Calculated properties

## La2YScO6 [R3]
SevenNet-l3i5+D3(BJ) (machine-learned potential) results
volume: 14.6 A^3/atom

## Ca3PbF8 [Pm-3m], S substituting for F, 1 in 16
PBEsol+D3(BJ) results
remark: doubtful: it includes the strain energy of another functional's geometry
ΔE_sub: 6.25 eV